First-principles data

| Formula | Symmetry | Functional | Magnetization M [μB/atom] |
|---|---|---|---|
| Ag2Ti4O9 | C2/m | r²SCAN | 0.0 |